{"compound": "AlO3Sc", "space_group": "R3c, no. 161", "method": "HSE06", "net spin moment [μB per atom]": 0.00}